Calculated properties

When a cadmium–tellurium divacancy in zincblende cadmium telluride (F-43m) (ground-state structure at each charge state q) is calculated with r²SCAN (remark: not checked against measurements), the lowest eigenvalue of the elastic dipole tensor in charge state 0 (positive for lattice expansion) is -1.9 eV, the middle principal value of the elastic dipole tensor Pij at q = 0 (positive = expands the crystal) is -0.7 eV and the highest principal component of the elastic dipole tensor, P_max (charge state 0, positive for expansion of the host) is -0.7 eV.

When a complex of C incorporated on the O sublattice and F incorporated on the O sublattice in polar orthorhombic hafnia (Pca2_1) (charge +1, at a 3-fold site of O, C1 symmetry, local vibrational mode: the only one, an asymmetric Hf-C-Hf stretch) is calculated with PBEsol at r²SCAN's lattice (remark: its lab check passed, but had no case like this; the structure may be metastable in r2SCAN; may lie within the host's longitudinal optical band), the ω_harm (96-site cell, 1 k-point) is 812 cm-1.

We ran rev-vdW-DF2 on the formation of C* and OH* from CH* and O* on the Rh(100) facet (remark: this method missed its lab check) and found that its Ea relative to separately adsorbed reactants is 1.77 eV.

When a Ga atom (bonded to 4 O and 1 H; to 5 O without the defect; 1.70 Å from the defect) at an O vacancy holding two H (charge 0; as two H on metals; the missing O was bonded to 1 In, 2 Ga and 1 Zn; nearest metals Ga at 1.7 Å, Zn at 1.8 Å, In at 2.2 Å, Ga at 3.1 Å and In at 3.7 Å) in amorphous In-Ga-Zn-O (In:Ga:Zn = 2:1:1) is calculated with HSE06 on r²SCAN geometries (remark: such values missed their lab check; a learned potential made the glass), the ⁷¹Ga quadrupole coupling constant (C_Q) is 34.7 MHz.

When a surface Mg atom (bonded to 3 O, and to F of the adsorbate; 0.6 Å above the adsorbate-free surface's top heavy atom) beside reacted XeF2 (split into Xe (with no bond to the surface) and 2 × F (on Mg)) on bare, unpassivated (100) MgO (coverage = 0.71/nm2) is calculated with r²SCAN+rVV10 (remark: other products may be lower), the distance from Mg to its nearest bonded O neighbour is 1.97 Å, the largest bond length d(Mg–O) is 2.10 Å and the bond length between surface Mg and adsorbate F is 1.96 Å.

When a single Bi adatom at a B step (with a triangular microfacet) of Pt(111) is calculated with RPBE (remark: the same calculation in r2SCAN+rVV10 missed its lab check on metal adatoms; the program warned about an electronic state), the step-foot adsorption energy, E_ads = E(slab+atom) − E(slab) − E(atom) is -4.088 eV.

When the gas-phase dissociative ionization e⁻ + Si(NMe2) → Si + NMe2⁺ (rearranged) + 2 e⁻ is calculated with r²SCAN-D4//ωB97X-D3(BJ) (remark: not checked against measurements), the 0 K thermochemical limit for the reaction is 9.79 eV.

We ran r²SCAN+rVV10//rev-vdW-DF2 on the surface reaction Hf(NH2)I3(ads) → Hf(HI)(NH)I2(ads) on HfN(100) with Hf/N termination (remark: this method puts whole depositions too far uphill) and found that its reaction energy E_rxn, non-interacting separate adsorbates is 2.50 eV.

We ran rev-vdW-DF2 on a single Pd_Si substitution 2.7 Å below the Si-terminated (10-11) surface of hexagonal MoSi2 and found that its height of the palladium atom over the uppermost atoms of the pristine surface is -2.59 Å, its Pd displacement from the ideal lattice site is 0.16 Å, its d_min(Pd–Si) is 2.54 Å, its d_min(Pd–Mo) is 2.63 Å, its Bader charge on Pd is -0.71 e and its maximum host-atom displacement is 0.24 Å.

We ran HSE06 on Os on Ga's site in wurtzite GaN (P63mc) (charge +2, spin 1/2, about Cs symmetry, nucleus: N with 1 Os at 1.96 Å and 3 Ga at 2.01 to 2.03 Å, 1.96 Å from the atom with the most spin) and found that its PAW-sphere p spin population of the atom is 0.031 electrons.

When the reaction C2H4* → 2 CH2* on Al/Cu-terminated θ-CuAl2(101) is calculated with RPBE//rev-vdW-DF2 (remark: the saddle has no imaginary mode on a rigid slab), the intrinsic activation energy of the surface step, from the adsorbed reactant is 0.87 eV and the saddle-point energy with respect to the gaseous reactant is 0.97 eV.

We ran r²SCAN on r²SCAN+rVV10 geometries on a surface O atom (bonded to 2 Al, and to Co of the adsorbate; accepting an H bond from O; 0.1 Å below the adsorbate-free surface's top heavy atom) beside the adsorbed product of the step O-H* + CoCp2 → O-Co(C5H5)* + CpH on hydroxyl-terminated α-Al2O3(0001) at a bridging OH coverage of 15.3 nm⁻² (coverage = 0.73/nm2) (remark: the program warned about the relaxation's electronic state; the product may have lower forms) and found that its ground-state q_Bader(O) is -1.50 e and its Bader charge of O with the core hole (hole charge included) is -0.88 e.

When a single Pb adatom on W(100) is calculated with r²SCAN+rVV10 (remark: the slab's magnetism may be an artefact), the d_min(adatom–W) at the lowest-energy adsorption site is 2.90 Å, the adsorption height at the most stable site, measured from the clean surface's topmost atom is 1.72 Å, the Bader charge at the most stable site is -0.36 e and the absolute Hirshfeld spin moment of the adatom at its most stable site is 0.00 μ_B.

When an O atom (bonded to 4 In; 3.97 Å from the defect) at interstitial H (charge +1; as a hydroxyl; nearest metals In at 2.6 Å, In at 2.6 Å, In at 2.6 Å, In at 2.8 Å and In at 3.4 Å) in amorphous In-Zn oxide (In:Zn = 5:1) is calculated with LAK on r²SCAN geometries (remark: such values missed their lab check; a learned potential made the glass), the C_Q (e²qQ/h) of ¹⁷O is 1.37 MHz.

When a complex of Cl incorporated on the C sublattice and Sc incorporated on the Si sublattice in 4H-silicon carbide (4H polytype, charge -1, spin 1/2, on the hexagonal site of C and the quasi-cubic site of Si, about C1 symmetry, nucleus: Si with 4 C at 1.88 to 1.89 Å and 1 Si at 2.63 Å, 2.63 Å from the atom with the most spin) is calculated with HSE06 (remark: rough, as it's sensitive to the k-mesh; the isotropic part lacks core polarization), the isotropic hyperfine interaction with the ²⁹Si nucleus is -42.1 MHz and the anisotropic part b of the silicon-29 hyperfine interaction (where A∥ = a + 2b) is -1.50 MHz.

When Ru in an interstitial position in diamond (carbon) (in the lowest-energy configuration along its migration path) is calculated with HSE06 (remark: a rival form or path lies close; the same calculation in r2SCAN missed its lab check), the lowest eigenvalue of the elastic dipole tensor in charge state 0 (positive for lattice expansion) is 45.3 eV, the middle principal value of the elastic dipole tensor Pij at q = 0 (positive = expands the crystal) is 49.9 eV and the highest principal component of the elastic dipole tensor, P_max (charge state 0, positive for expansion of the host) is 96.2 eV.